optB88-vdW run on SnGe6Si in R3, neutral Ge-on-Sn antisite, 32-atom cell, from the pure elements finished: defect formation energy = -0.04 eV
PET-OMat-S (machine-learned potential) run on SnGeSi₁₄ in Cm, neutral silicon vacancy (V_Si) (site 13 of 14), 48-atom cell, chemical potentials of the pure elements finished: defect formation energy = 3.21 eV
PBEsol run on Ga₂AlN₃ in Pm, neutral nitrogen vacancy (V_N) (site 4 of 6), 48-atom cell, chemical potentials of the pure elements finished: defect formation energy = 5.21 eV
PBEsol run on La2IrRhP2O2 in P-4m2, neutral O vacancy (site 1 of 2), 32-atom cell, from the pure elements finished: defect formation energy = 5.18 eV
PBEsol run on Ti₂Hf₃C₃N₂ in R3m, neutral carbon vacancy (V_C) (site 3 of 3), 40-atom cell, chemical potentials of the pure elements finished: defect formation energy = 1.41 eV
LDA run on LiMnAs in P4/nmm, neutral arsenic vacancy (V_As), 24-atom cell, chemical potentials of the pure elements (remark: doubtful: it includes the strain energy of another functional's geometry) finished: defect formation energy = 3.83 eV
mBEEF run on Pb₃CdSeTe₃ in Pmmm, neutral lead vacancy (V_Pb) (site 2 of 2), 32-atom cell, chemical potentials of the pure elements (remark: doubtful: it includes the strain energy of another functional's geometry) finished: defect formation energy = 1.96 eV
r2SCAN run on GaAl₆As₆Sb in R3m, neutral gallium antisite on the arsenic site (Ga_As) (site 6 of 6), 42-atom cell, chemical potentials of the pure elements (remark: doubtful) finished: defect formation energy = 3.09 eV